- C10H11BrO3 (space group Cc): r2SCAN+rVV10 zz component of the Br electric-field-gradient tensor in its principal axis system 73.9 ×10²¹ V/m², η_Q(Br) 0.02, Br quadrupolar coupling magnitude 551 MHz, position of the highest-frequency peak in the bromine NQR spectrum 276 MHz